We ran DD-PBE0 on HSE06 geometries on the point defect Ru_Al in wurtzite aluminium nitride (charge 0, spin 1/2, about C1 symmetry, nucleus: Al with 4 N at 1.86 to 1.89 Å, 3.21 Å from the atom with the most spin) and found that its ²⁷Al quadrupolar coupling constant is -2.11 MHz and its atomic spin population (Voronoi partitioning) is 0.015 electrons.
We ran HSE06 on the (Ta_Hf + Al_Zr) complex in ordered Hf0.5Zr0.5O2 [Pc] (polar orthorhombic phase, Hf and Zr in alternate (001) planes, charge +1, spin 1/2, about C1 symmetry, nucleus: Al with 6 O at 1.92 to 1.98 Å, part of the defect, 1.96 Å from the atom with the most spin) (remark: a lower, rearranged state exists) and found that its ²⁷Al quadrupolar coupling constant is 3.21 MHz, its EFG asymmetry parameter η is 0.46, its atomic spin population (Voronoi partitioning) is -0.009 electrons, its Ns↑ − Ns↓ in the atom's PAW sphere is -0.003 electrons, its net p-electron spin within the atom's projector augmented-wave sphere is -0.004 electrons and its d-projected spin magnetization within the atom's PAW sphere is -0.001 electrons.
When Re on Al's site in α-Al2O3 [R-3c] (charge -1, spin 1/2, about C1 symmetry, nucleus: Al with 6 O at 1.81 to 1.98 Å, 3.47 Å from the atom with the most spin) is calculated with PBEsol on HSE06 geometries, the ²⁷Al quadrupolar coupling constant is -4.04 MHz and the atomic spin population (Voronoi partitioning) is 0.004 electrons.
When the (Ti_Hf + Al_Hf) complex in monoclinic hafnium dioxide (charge 0, spin 1/2, about C1 symmetry, nucleus: Al with 6 O at 1.85 to 2.10 Å, part of the defect, 2.1 Å from the atom with the most spin) is calculated with HSE06 (remark: a lower, rearranged state exists), the ²⁷Al quadrupolar coupling constant is 6.70 MHz, the EFG asymmetry parameter η is 0.48, the atomic spin population (Voronoi partitioning) is -0.007 electrons, the Ns↑ − Ns↓ in the atom's PAW sphere is -0.002 electrons, the net p-electron spin within the atom's projector augmented-wave sphere is -0.003 electrons and the d-projected spin magnetization within the atom's PAW sphere is -0.001 electrons.